DFT results

PdCoSn (space group #129) was studied in SOGGA, where its average DOS within approximately ±0.2 eV of the Fermi level equals 1.178 states/eV per atom, its spin polarisation in the vicinity of the Fermi level equals -71.48 % and its largest local magnetic moment (spin contribution) equals 0.915 μ_B. Within r2SCAN, ThCr2Si2-type BaRu$_{2}$As$_{2}$ (space group #139) is found to have an average DOS within approximately ±0.2 eV of the Fermi level of 0.342 states/eV per atom.